| Compound | Symmetry | Functional | Result | observed |
|---|---|---|---|---|
| Rh2Sr3O7 | I4/mmm | r2SCAN meta-GGA | mass density 6.16 g/cm^3; formation energy ΔE_cp relative to the most competing phases 36 meV/atom; cohesive energy (E_coh) 5.04 eV atom⁻¹; DOS(E_F) 0.39 per eV per atom | - |
| Ni3Co | P63/mmc | r2SCAN meta-GGA | mass density 9.21 g/cm^3; formation energy ΔE_cp relative to the most competing phases 37 meV/atom; cohesive energy (E_coh) 4.65 eV atom⁻¹; DOS(E_F) 1.29 per eV per atom | - |
| HfAu3Te4 | P-43m | r²SCAN+rVV10 | mass density 9.13 g/cm^3; formation energy ΔE_cp relative to the most competing phases 63 meV/atom; cohesive energy (E_coh) 3.86 eV atom⁻¹; DOS(E_F) 0.44 per eV per atom | - |
| Al2Fe3Si | P-3m1 | r2SCAN meta-GGA | mass density 6.17 g/cm^3; formation energy ΔE_cp relative to the most competing phases 66 meV/atom; cohesive energy (E_coh) 4.51 eV atom⁻¹; DOS(E_F) 0.46 per eV per atom | - |
| Hg2SiSe2S2 | C2 | r²SCAN+rVV10 | mass density 6.37 g/cm^3; formation energy ΔE_cp relative to the most competing phases 61 meV/atom; cohesive energy (E_coh) 2.96 eV atom⁻¹ | - |
| FeBi2O6 | P321 | r2SCAN meta-GGA | mass density 8.11 g/cm^3; cohesive energy (E_coh) 4.12 eV atom⁻¹ | - |
| aluminium arsenate (AlAsO4) | I-4 | r2SCAN meta-GGA | mass density 2.82 g/cm^3; formation energy ΔE_cp relative to the most competing phases 13 meV/atom; cohesive energy (E_coh) 5.13 eV atom⁻¹ | AlAsO4 (trigonal, P3121): density 3.36 g/cm³ (293 K, X-ray density) |
| RaSi | Cmcm | r2SCAN meta-GGA | mass density 6.20 g/cm^3; formation energy ΔE_cp relative to the most competing phases 4 meV/atom; cohesive energy (E_coh) 3.41 eV atom⁻¹; DOS(E_F) 0.26 per eV per atom | - |
| ThTe2Br2 | C2/m | r²SCAN+rVV10 | mass density 6.07 g/cm^3; formation energy ΔE_cp relative to the most competing phases 13 meV/atom; cohesive energy (E_coh) 4.26 eV atom⁻¹ | - |
| Ca4P6O19 | P-1 | r2SCAN meta-GGA | mass density 2.89 g/cm^3; formation energy ΔE_cp relative to the most competing phases 1 meV/atom; cohesive energy (E_coh) 5.68 eV atom⁻¹ | - |
| In3BiTe2 | P-3m1 | r²SCAN+rVV10 | mass density 7.53 g/cm^3; formation energy ΔE_cp relative to the most competing phases 40 meV/atom; cohesive energy (E_coh) 2.85 eV atom⁻¹; DOS(E_F) 0.30 per eV per atom | - |
| Na2ZnSn3 | Pmc21 | r2SCAN meta-GGA | mass density 5.21 g/cm^3; formation energy ΔE_cp relative to the most competing phases -2 meV/atom; cohesive energy (E_coh) 2.42 eV atom⁻¹; DOS(E_F) 0.14 per eV per atom | - |
| CdGd2Se4 | Fd-3m | r²SCAN+rVV10 | mass density 6.05 g/cm^3; formation energy ΔE_cp relative to the most competing phases 34 meV/atom; cohesive energy (E_coh) 4.67 eV atom⁻¹ | CdGd2Se4 (Th3P4 type, I-43d): density 7.1 g/cm³ (X-ray density) |
| GeSi2Se6 | C2/c | r2SCAN meta-GGA | mass density 4.13 g/cm^3; formation energy ΔE_cp relative to the most competing phases 65 meV/atom; cohesive energy (E_coh) 3.54 eV atom⁻¹ | - |
| Ga3SiCN3 | Pmn21 | r2SCAN meta-GGA | mass density 5.47 g/cm^3; formation energy ΔE_cp relative to the most competing phases 70 meV/atom; cohesive energy (E_coh) 4.97 eV atom⁻¹ | - |
| ScMgIn | P-62m | r2SCAN meta-GGA | mass density 4.46 g/cm^3; formation energy ΔE_cp relative to the most competing phases 20 meV/atom; cohesive energy (E_coh) 3.08 eV atom⁻¹; DOS(E_F) 0.17 per eV per atom | - |
| SnGe7 | P-43m | r2SCAN meta-GGA | mass density 5.34 g/cm^3; formation energy ΔE_cp relative to the most competing phases 31 meV/atom; cohesive energy (E_coh) 3.76 eV atom⁻¹; DOS(E_F) 0.01 per eV per atom | - |
| CuNiSr2 | P63/mmc | rev-vdW-DF2 | mass density 4.15 g/cm^3; formation energy ΔE_cp relative to the most competing phases 15 meV/atom; DOS(E_F) 0.82 per eV per atom | - |
| sodium yttrium sulfide (NaYS2) | R-3m | r2SCAN meta-GGA | mass density 3.22 g/cm^3; formation energy ΔE_cp relative to the most competing phases -163 meV/atom; cohesive energy (E_coh) 4.92 eV atom⁻¹ | - |
| ZrK4Te4 | P42/nmc | r²SCAN+rVV10 | mass density 3.38 g/cm^3; formation energy ΔE_cp relative to the most competing phases -6 meV/atom; cohesive energy (E_coh) 3.41 eV atom⁻¹ | - |
| IrFe3Sc2 | R-3m | r2SCAN meta-GGA | mass density 8.15 g/cm^3; formation energy ΔE_cp relative to the most competing phases -20 meV/atom; cohesive energy (E_coh) 5.34 eV atom⁻¹; DOS(E_F) 0.38 per eV per atom | - |
| Ag2HgSiSeS3 | Cm | r2SCAN meta-GGA | mass density 5.56 g/cm^3; formation energy ΔE_cp relative to the most competing phases 29 meV/atom; cohesive energy (E_coh) 3.17 eV atom⁻¹ | - |
| BeCu2GeS4 | I-4 | r2SCAN meta-GGA | mass density 4.08 g/cm^3; formation energy ΔE_cp relative to the most competing phases -1 meV/atom; cohesive energy (E_coh) 4.03 eV atom⁻¹ | - |
| V5Te8 | C2/m | r²SCAN+rVV10 | mass density 6.57 g/cm^3; formation energy ΔE_cp relative to the most competing phases 18 meV/atom; cohesive energy (E_coh) 3.99 eV atom⁻¹; DOS(E_F) 0.39 per eV per atom | - |
| Al5Co4Fe | P4/mmm | r2SCAN meta-GGA | mass density 6.15 g/cm^3; cohesive energy (E_coh) 4.62 eV atom⁻¹ | - |
| stannite ZnCu2GeTe4 | - | r²SCAN+rVV10 | mass density 6.02 g/cm^3; cohesive energy (E_coh) 3.21 eV atom⁻¹; DOS(E_F) 0.035 per eV per atom | density 6.067 g/cm³ (stannite, 300 K, X-ray) |
| Sn4Ni15V | P4/mmm | r2SCAN meta-GGA | mass density 9.57 g/cm^3; formation energy ΔE_cp relative to the most competing phases 4 meV/atom; cohesive energy (E_coh) 4.52 eV atom⁻¹; DOS(E_F) 0.24 per eV per atom | - |
| BiSb3S6 | P21/m | r²SCAN+rVV10 | mass density 5.14 g/cm^3; formation energy ΔE_cp relative to the most competing phases 2 meV/atom; cohesive energy (E_coh) 3.29 eV atom⁻¹ | - |
| Cu6ZnSi | Fm-3m | r2SCAN meta-GGA | mass density 8.41 g/cm^3; formation energy ΔE_cp relative to the most competing phases 20 meV/atom; cohesive energy (E_coh) 3.75 eV atom⁻¹; DOS(E_F) 0.28 per eV per atom | - |
| BiInTe2 | R-3m | HSEsol | mass density 7.45 g/cm^3; formation energy ΔE_cp relative to the most competing phases 54 meV/atom | - |
| Ge2Se3 | R-3m | r²SCAN+rVV10 | mass density 5.74 g/cm^3; formation energy ΔE_cp relative to the most competing phases 75 meV/atom; cohesive energy (E_coh) 3.45 eV atom⁻¹; DOS(E_F) 0.44 per eV per atom | - |
| BiNi5La12 | Immm | r2SCAN meta-GGA | mass density 6.80 g/cm^3; formation energy ΔE_cp relative to the most competing phases 16 meV/atom; cohesive energy (E_coh) 4.36 eV atom⁻¹; DOS(E_F) 0.91 per eV per atom | - |